[r²SCAN+rVV10] amorphous SiO2 with 4.1 F per nm², ligand transfer F* + SnCl4 → Cl* + SnFCl3, which hands Cl to a top Si atom (originally bonded to 3 O and 1 F), 1.45 nm² cell (remark: not checked against measurements; one patch of a glass that a learned potential made; the surface is metastable, as it has a lower form): binding energy of the reactant on the surface before reaction (negative if bound) = -0.60 eV, E_rxn, isolated reactants to isolated products = 0.90 eV, ΔE_rxn (separated reactants → adsorbed products, before desorption) = 0.53 eV, E_des(product) = 0.37 eV
[r²SCAN+rVV10] hydroxylated monoclinic ZrO2(-111), with 4.5 bridging OH per nm², Co atom (in C12H10Co2O6; bonded to 6 C and Co) of reacted dicobalt hexacarbonyl tert-butylacetylene (rearranged), coverage 0.75 per nm² (remark: other products may be lower): smallest bond length d(Co–C) = 1.76 Å, largest bonded Co–C distance = 2.20 Å, r(Co-Co) = 2.43 Å, height h above the top non-H atom of the adsorbate-free slab = 2.8 Å
[r²SCAN on r²SCAN+rVV10 geometries] AlN(101̄0) with 1 ML of NH₂ on Al and 1 ML of H on N (1 ML = one per top-layer atom of that element), surface N atom (bonded to 2 H and Al, and to Zn of the adsorbate; donating an H bond to N; level with the adsorbate-free surface's top heavy atom) beside the adsorbed product of the step N-H* + ZnEt2 → N-ZnEt* + C2H6, at a coverage of 1.08/nm² (remark: the product may have lower forms): ground-state Bader charge of N = -1.61 e, Bader atomic charge q(N) in the core-hole final state, hole charge counted = -1.40 e
[PBEsol on HSE06 geometries] corundum (Al₂O₃), Ptᵢ center, charge -1, spin 1/2, about C1 symmetry, nucleus: Al with 5 O at 1.79 to 2.07 Å, 2.31 Å from the atom with the most spin (remark: this charge is never the stable one; the isotropic part lacks core polarization): isotropic hyperfine parameter a for ²⁷Al = 97.2 MHz, ²⁷Al anisotropic hyperfine constant b (A∥ = a + 2b) = 4.64 MHz
[r²SCAN+rVV10] clean monoclinic HfO₂(1̄11) surface, band of the antisymmetric Hf-O stretch of O bonded to four Hf (mixed with the antisymmetric Hf-O stretch of O bonded to three Hf; one mode per cell) at the reacting site after the step HfCl4 → HfCl3* + Cl*, computational cell 1.3 nm² in area (remark: such values missed their lab check in r2SCAN+rVV10; the product may have lower forms; less sure, as it couples to atoms that were held): harmonic frequency = 463 cm^-1
[DFT-r2SCAN] amorphous In-Ga-Zn-O (In:Ga:Zn = 2:3:1), In atom (with a share of the trapped electrons; neighbours O at 2.10, 2.10 and 2.10 Å; nearest metal In at 2.83 Å; 2.84 Å from the defect) at interstitial H (charge -1; as a hydroxyl; nearest metals In at 2.6 Å, Ga at 2.6 Å, In at 2.7 Å, Ga at 2.8 Å and In at 2.8 Å) (remark: not checked against measurements; a learned potential made the glass; metals trap two of the electrons, and in HSE06 such forms are almost never as stable as charge +1; includes a lasting rearrangement of the glass; without the cell's charged background, about 0.2 eV higher per unit of positive charge; with the core hole its sign may differ): initial-state In 1s core-level binding energy shift relative to the In average in the defect-free film = 0.06 eV, initial-state chemical shift of the In 1s XPS binding energy from the same atom's defect-free value = 0.36 eV
[r²SCAN+rVV10 on rev-vdW-DF2 geometries] bare Al(111), ordered monolayer of the phosphonic acid C4H11O3P (R-PO(OH)2 → RPO3H* + ½ H2, R = butyl), 3.63 molecules per nm², 1 per cell (remark: not checked against measurements): WF of the uncoated surface = 4.17 eV
[RPBE on r²SCAN geometries] Zn_Ni in a-Ni₅₅W₄₅, avg. over sites (remark: the same calculation in r2SCAN missed its lab check; a learned potential made the glass; some hops end in hardly any well; only 1 site gave a value; sites were chosen for an easy hop of the host's atom): vacancy-hop activation energy relative to Ni self-diffusion (migration barrier difference minus binding energy) = 0.09 eV
[PBEsol ΔSCF on HSE06 geometries] a-HfO₂ on a-SiO₂, Si atom (bonded to 1 H at 1.45 Å and 3 O at 1.63 to 1.64 Å; bonded to the added H; 0.6 Å into the amorphous SiO2 from the interface) at interstitial H (charge -1; 1.5 Å into the amorphous SiO2 from the interface) in a stack (remark: atoms' shifts narrowly missed their lab check; one small model of the interface; the frozen core made Si's shifts 12% too large in test molecules): Si 2p core-level shift with respect to the mean binding energy in the interior of a-SiO₂ without the defect = -1.61 eV, initial-state Si 2p CLS vs. the mean line of the defect-free a-SiO₂ interior = -1.11 eV, Si 2p binding energy shift arising from final-state effects, relative to the average line inside the amorphous SiO₂ in the absence of the defect = -0.50 eV
[PBEsol on HSE06 geometries] zinc-blende GaAs, Te_{As}–Va_{Ga}, charge -1, spin 1/2, about Cs symmetry, nucleus: Te with 3 Ga at 2.63 to 2.65 Å, part of the defect, 3.71 Å from the atom with the most spin (remark: sensitive to the k-mesh): atomic spin population (Voronoi partitioning) = 0.010 electrons
[r²SCAN ΔSCF on r²SCAN+rVV10 geometries] bare Si(100), with buckled dimers (p(2×2)), C atom (bonded to 3 H and C; one of 4 alike) of intact adsorbed SiH2(NEt2)2, coverage 0.42 per nm² (remark: its lab check passed, but had no case like this; partly dissociated, with a bond stretched by over 18%; at best metastable, as a reacted form is lower): binding energy Eb of the carbon 1s level with respect to the vacuum level of the surface without adsorbates (calibrated to one measured line) = 290.09 eV
[r²SCAN+rVV10] WCl₅ adsorbed on the bare (111) facet of Pd, intact molecule, surface coverage 0.95 nm^-2: slab deformation energy = 0.08 eV, deformation energy of the adsorbate = 2.11 eV, interaction energy of adsorbate and substrate frozen in their adsorbed geometries = -5.80 eV, E_ads,nl (nonlocal dispersion part of the adsorption energy) = -0.95 eV, change in zero-point vibrational energy on adsorption = 0.00 eV, highest-frequency harmonic mode of the adsorbate = 355 cm^-1
[HISS] 4H-SiC in P63mc, O on C's site next to Sc on Si's site, on the hexagonal site of C and the quasi-cubic site of Si, net spin 1 μB at charge 0 and 0 μB at charge -1 (remark: such values missed their lab check): vertical optical emission energy, conduction band to defect, charge 0 before capture = 0.09 eV, vertical photoionization energy for electron emission from charge state -1 = 1.44 eV, vertical emission energy for radiative capture of a hole by the defect in charge state -1 = 2.24 eV, E_abs for hole photoemission to the valence band from q = 0 (vertical) = 3.59 eV
[r²SCAN + one-dimensional multiphonon theory with HSE06 coupling] wurtzite GaN in #186, Fe_{Ga}–Va_{Ga}, total spin moment of 5 μB in the -1 charge state and 6 μB in the -2 charge state (remark: may be a broken-symmetry spin state; the spin is unsure; a lower electronic state was found; the carrier's state changes on the way, so the curve is extrapolated; such values missed their lab check badly, and real capture can be far faster): electron capture cross section by direct multiphonon emission at 300 K for the defect in charge state -1 = 4.3e-19 cm²
[transition-state theory on RPBE with r²SCAN+rVV10's prefactor] single Cu adatom at an A step (with a square microfacet) of Au(111) (remark: the same calculation in r2SCAN+rVV10 missed its lab check on barriers): hopping rate per path for step descent at 25 °C = 1.1e+07 s⁻¹, hopping rate per path for step descent at 100 °C = 1.3e+08 s⁻¹, hopping rate per path for step descent at 250 °C = 2.2e+09 s⁻¹, hopping rate per path for step descent at 400 °C = 1.1e+10 s⁻¹
[r²SCAN+rVV10] 5-atom Re cluster on the Ir(111) surface, most stable isomer lying flat on the surface: minimum Re–Re distance within the cluster = 2.47 Å, distance to the nearest surface Ir atom = 2.49 Å, net Bader charge of the cluster = 1.49 e, net spin magnetization of the cluster by Hirshfeld partitioning = 1.7 Bohr magnetons, adhesion energy of the cluster to the support, without cluster relaxation energy (positive = attractive) = 19.07 eV